Calculated properties

Formula  Space group  Functional  Remark  ΔE_mix vs. P3m1 CsNaPH and P3m1 CsKPH [meV atom⁻¹]
Cs3K2NaP3H3  R3  r²SCAN  -  -0.182
Cs3H3KNa2P3  R3  LDA  doubtful: it includes the strain energy of another functional's geometry  0.862